Calculated properties

| Crystal | Symmetry | Method | Volume [Å³ per atom] |
|---|---|---|---|
| C3Hf3N8 | Imm2 | PET-OMAD-S (machine-learned potential) | 10.1 |